loss of H from the side group of cyclo[C(C(CH₂)(CH₃))CHCHC(CH₃)(O)CHCH]* to the surface, giving cyclo[C(C(CH)(CH₃))CHCHC(CH₃)(O)CHCH]* + H*, on Ru(101̄1) was studied in rev-vdW-DF2 (remark: not checked against measurements), where its ΔE of reaction with adsorbates at infinite separation equals -0.23 eV.
An O atom (bonded to 3 Ga; 3.59 Å from the defect) at an O vacancy holding one H (charge -1; as H on metal; the missing O was bonded to 1 In and 2 Ga; nearest metals In at 1.9 Å, Ga at 2.0 Å, Ga at 2.8 Å, Ga at 3.5 Å and Ga at 3.6 Å) in a-In-Ga-O (cation ratio In:Ga = 1:5) was studied in LAK on r2SCAN geometries (remark: such values missed their lab check; a learned potential made the glass; it may ionize in a larger cell; metals trap two of the electrons, and in HSE06 such forms are almost never as stable as charge +1), where its ¹⁷O quadrupolar coupling constant C_Q equals 4.80 MHz.